Formula	Space group	Case	Method	Remark	Result
beta-HfMo2O8	C2/c	interstitial Hf, in the growth that favours it most	r2SCAN with HSE06 band edges	-	formation energy (charge -2, Fermi level at VBM) 11.65 eV
copper gallium aluminum selenide Cu3GaAl2Se6	C2	F_Se defect, Wyck. 4c, x/a = 0.25, y/b = 0.38, z/c = 0.0	r2SCAN with HSE06 band edges	further charges may be stable	(1+/1-) thermodynamic transition level above the valence band edge 1.11 eV; (1+/1-) thermodynamic transition level below the conduction band edge 0.80 eV
Sr3GeO	Pnma	B_Ge defect, in the growth environment that most promotes this defect	r2SCAN+rVV10 with HSE06 band edges	-	defect formation enthalpy with the Fermi energy at midgap 2.40 eV
lanthanum iridium silicide LaIr2Si	Cmcm	(001) face, LaIr2Si termination above LaIr2Si	r²SCAN	-	directionally averaged tensile surface stress 1.5 N/m
Pb2HgO2Br2	C2/m	-	r2SCAN+rVV10	-	shortest Hg–O distance 2.05 Å; shortest Pb–O distance 2.36 Å; shortest Hg–Br distance 3.14 Å
AgInTeSe	Cc	F_Se defect, in the growth environment that most promotes this defect	r2SCAN+rVV10 with HSE06 band edges	further charges may be stable	defect formation enthalpy with the Fermi energy at midgap 1.32 eV
NiPd3Si4	P21/m	(100) surface, ending in half a plane of Pd over Si	r²SCAN	-	surface energy γ 1.85 J m-2
orthorhombic platinum monosilicide	-	dilute Pd impurity	r²SCAN	it replaces Pt	enthalpy of dissolution per solute atom at saturation -0.02 eV; volume change ΔV -0.9 Å³ per solute atom
monoclinic zirconium(IV) oxide	P21/c	(Si_Zr + Si_Zr) complex	HSE	some electrons of Si_Zr–Si_Zr(-2) may be the host's own	metastable (1-/2-) thermodynamic transition level above the valence band edge 4.20 eV; metastable (1-/2-) thermodynamic transition level below the conduction band edge 1.01 eV
Sn0.938Mn0.062S	Pnma	random substitutional alloy	r2SCAN+rVV10	-	mean atomic volume 24.3 Å³ per atom
VMnNiPt	Pmmm	(111) surface, ending in VMnNiPt over VMnNiPt	r²SCAN	-	surface relaxation Δz of the outer Mn atoms (relative to the slab center, outward positive) 0.05 Å; surface relaxation Δz of the outer Ni atoms (relative to the slab center, outward positive) -0.09 Å; surface relaxation Δz of the outer Pt atoms (relative to the slab center, outward positive) -0.02 Å; surface relaxation Δz of the outer V atoms (relative to the slab center, outward positive) -0.02 Å
zinc(II) bromide	I41/acd	Se_Br defect, 32g (0.01, -0.0, 0.88), in the defect's most favourable growth limit	r2SCAN+rVV10 with HSE06 band edges	-	formation energy (charge +1, Fermi level at VBM) 0.58 eV; formation energy (charge 0, Fermi level at VBM) 1.45 eV; formation energy (charge -1, Fermi level at VBM) 3.81 eV
cubic Y2O3	Ia-3	F on O's site next to a vacancy of O	HSE	F_O–v_O(-1) has rearranged away from the named sites	acceptor ionization energy (0/1-) 5.17 eV; (0/1-) thermodynamic transition level below the conduction band edge 0.49 eV; (1-/2-) thermodynamic transition level above the valence band edge 5.48 eV; (1-/2-) thermodynamic transition level below the conduction band edge 0.18 eV
corundum-type diindium trisulfide	-	S_In defect	r2SCAN with HSE06 band edges	further charges may be stable	(1+/1-) thermodynamic transition level above the valence band edge 1.28 eV; (1+/1-) thermodynamic transition level below the conduction band edge 0.11 eV
vanadium(II) sulfide (21-30) surface	P63/mmc	S termination above 2 V, S and S	r²SCAN	-	on-site magnetic moment μ of the outermost V atoms 2.13 μ_B
barium yttrium iron oxide Ba2YFe3O8	P4/mmm	(103) face, a half-occupied layer of O termination above O and O, from the bulk band edges	HSE	-	electron affinity χ 2.87 eV
Cd4TeSe2S	I-42m	Se vacancy	HSE	further charges may be stable	(2+/0) thermodynamic transition level above the valence band edge 1.13 eV; (2+/0) thermodynamic transition level below the conduction band edge 0.43 eV
SrCaSeS (10-17) surface	R3m	a half-occupied layer of Se termination above Ca and, on the other side, a half-occupied layer of Se termination above Sr	r2SCAN+rVV10	-	average surface energy 0.85 J m-2; occupied surface-state level above the bulk VBM 0.49 eV; mean tensile surface stress averaged over in-plane directions 0.3 N/m
TeSe3O	P1	N_O defect, Wyckoff position 1a (0.33, 0.8, 0.02)	HSE	further charges may be stable	acceptor ionization energy (0/1-) 0.26 eV; (0/1-) thermodynamic transition level below the conduction band edge 1.58 eV
Hf2N2S	Immm	Hf vacancy	r2SCAN with HSE06 band edges	-	zero-phonon line for electron capture in charge state +2 1.67 eV; relaxation energy E_rel (electron capture, initial charge +2) 0.83 eV; avg. phonon energy (e⁻ capture at q = +2) 28 meV; lower bound on the electron–phonon coupling strength (Huang–Rhys S) for electron capture at defect charge +2 29.4; classical energy barrier to non-radiative electron capture by the defect in charge state +2 0.22 eV; luminescence band maximum for radiative capture of an electron by the defect with charge +2 0.85 eV
Ti3NiIr2GaAl2 (010) surface	Amm2	Al termination above Ir	r²SCAN	-	work function φ 4.59 eV
manganese indium carbide Mn3InC	Pm-3m	(110) face, MnInC termination above 2 Mn	r²SCAN	-	work function φ 4.39 eV
tin iridium sulfide Sn3IrS8	C2/m	-	r2SCAN+rVV10	-	area-normalized exfoliation energy 21.1 meV/Å^2; E_exf 82 meV/atom; interlayer binding energy for an energetically more favourable stacking 22.1 meV/Å^2; single-layer electronic density of states at the Fermi energy 0.54 per eV per atom
PZT 25/75	I4mm	-	r²SCAN	-	mean atomic volume 13.4 Å³ per atom